ordered K0.5Rb2.5AgBr2 (space group C2/m, no. 12), -0.75% uniaxial strain along [100]
functional: HSE06 hybrid DFT
remark: doubtful
direction-averaged hole mass m_h (harmonic mean): 1.371 m_0